First-principles data

Mg$_{2}$ZnO$_{3}$ (#71), at 2 GPa by optB88-vdW => calculated band gap 2.92 eV
Ti2TaPd (P4/mmm) by PBEsol => calculated band gap 0.00 eV
SrCa2SSe2 (Immm), -2.4% biaxial strain in the (001) plane by QSGW => calculated band gap 3.96 eV
Hf2ZrS3Se3 (P3m1), at 2 GPa by DD-PBE0 => calculated band gap 0.70 eV
N$_{2}$H$_{8}$AtCl (#216), at 6 GPa by DD-RSH-CAM => calculated band gap 6.56 eV
Cs$_{2}$PbF$_{6}$ (#164), at 6 GPa by PBE0 => calculated band gap 6.75 eV
La2O2Te (I4/mmm) by LAK => calculated band gap 2.52 eV
Cr$_{2}$Ta$_{2}$C$_{3}$ (#12) by LDA => calculated band gap 0.00 eV